DFT results

N_O with added H near the a-Al₂O₃/a-InGaZnO₄ interface, at a depth of 6.5 Å in amorphous InGaZnO₄ from interface 1 / DFT (r2SCAN) (remark: one site in one model; the passivant doesn't stay bonded at the defect; includes a wider rearrangement of the stack; not checked against measurements) / binding energy (positive if bound) relative to interstitial H 4.7 Å into the amorphous InGaZnO4 (Fermi level at the CBM of amorphous InGaZnO4) -0.05 eV